First-principles data

- monoclinic PbGe9 (Cm, #8): r²SCAN (remark: doubtful: it includes the strain energy of another functional's geometry) formation energy from the elements 0.1 eV/atom